First-principles data

[r²SCAN] polar orthorhombic (Pca2_1) ZrO2, Ge on 6.25% of cation sites, uncompensated O vacancies on 1.56% of O sites, stress-free, one Zr30Ge2O63 SQS, monodomain, 1 = long axis, 3 = polarization direction with fluorite as the nonpolar reference (remark: not checked against measurements): piezo coefficient d33 = -2.4 pm/V, piezo coefficient d31 = -4.4 pm/V, piezo coefficient d32 = -2.9 pm/V, piezo coefficient d15 = -7.4 pm/V, piezo coefficient d24 = 10.8 pm/V, substrate-clamped piezoelectric response d33,f along c = -4.46 pm/V
[PBE0-D3(BJ)] gas-phase reaction WMeF5 → WF5 + Me: BDE_298 = 195.9 kJ mol⁻¹, ΔrS(298 K, 1 bar) = 164 J/(mol K)
[transition-state theory on HSE06-D3(BJ)//r2SCAN+rVV10] amorphous SiO2 with 4.1×10¹⁴ OH/cm², MoO2Cl2 adsorbed on a full inhibitor layer of (3-aminopropyl)triethoxysilane (bound by APTES + H* → SiC7H18NO2* + C2H6O; 1.4 per nm²), 1.45 nm² surface unit cell, gas-phase pressure of 10 Pa (remark: not checked against measurements; one patch of a glass that a learned potential made; the slab has a lower form; with estimated vibrations): log10 of the equilibrium fractional coverage of the molecular (non-dissociated) precursor state at 400 °C, ignoring its reactions = -6.7
[r2SCAN with HSE06 band edges] beta-Si3N4 (P63/m), point defect P_i, at the chemical-potential limit giving the lowest formation energy, Δμ(P) = 0 eV (elemental reference) (remark: a lower state may be missing; an unsure finite-size correction; not checked against measurements): formation energy in the +3 charge state with the Fermi level at the valence band maximum = 1.94 eV